Simulation summary

compound; space group; system; theory; DOS within ~0.2 eV of E_F [states/eV per atom]
MgScPt; Cmcm; -1.5% biaxial strain in the (001) plane; LDA; 0.634